First-principles data

hexagonal BaMn3RuF11 [No. 173] by r2SCAN meta-GGA (remark: the magnetic order is undecided) -> net magnetic moment μ 0.25 μ_B/atom
monoclinic TbH3 [No. 12] by r2SCAN meta-GGA (remark: 4f moments left out) -> net magnetic moment μ 0.00 μ_B/atom
ZrNi3P [I4/mmm] by r2SCAN+rVV10 -> net magnetic moment μ 0.00 μ_B/atom
orthorhombic CdMn3Ti2O8 [No. 44] by r2SCAN+U -> net magnetic moment μ 0.00 μ_B/atom
ScHf2N [C2/m] by r2SCAN meta-GGA -> net magnetic moment μ 0.00 μ_B/atom
tetragonal AgInS2 by r2SCAN+rVV10 -> net magnetic moment μ 0.00 μ_B/atom
monoclinic HgCd2BeTe4 [No. 7] by r2SCAN+rVV10 -> net magnetic moment μ 0.00 μ_B/atom
monoclinic Mg3Sb2As4 [No. 8] by r2SCAN+rVV10 -> net magnetic moment μ 0.00 μ_B/atom
orthorhombic TaGa2Ge2 [No. 62] by r2SCAN meta-GGA -> net magnetic moment μ 0.00 μ_B/atom
monoclinic AgSbSe [No. 14] by r2SCAN+rVV10 -> net magnetic moment μ 0.00 μ_B/atom
cubic Th3Ni3Bi4 [No. 220] by r2SCAN meta-GGA -> net magnetic moment μ 0.00 μ_B/atom
orthorhombic ZnPtO2 [No. 57] by r2SCAN meta-GGA -> net magnetic moment μ 0.00 μ_B/atom